{"formula": "N on O's site in amorphous In-Ga oxide (In:Ga = 2:1)", "case": "at an O site originally bonded to Ga at 1.86 Å, Ga at 1.94 Å, In at 2.26 Å, Fermi level at the conduction band minimum, against ½N2 and ½O2", "xc": "DFT-r2SCAN", "remark": "a learned potential made the glass; not checked against measurements, and a related check on crystals missed; a single hole may be bound too weakly; one site in one model", "formation energy of the defect in the 0 charge state [eV]": 4.67}